PBE run on beta-Ge3N4, (0001) surface, 6.2 Å thick film finished: ionization potential = 6.2 eV
PBE run on ordered Ge0.5Si0.5O2 (space group P-42_1m, No. 113), (100) surface, 4.3 Å thick film finished: ionization potential = 8.5 eV
PBE run on ilmenite-type MgGeO3 (space group R-3), (0001) surface, 13.9 Å film finished: ionization potential = 5.8 eV
PBEsol run on TiGe2O6 (space group C2, No. 5), (001) surface, 17.3 Å thick film finished: ionization potential = 8.2 eV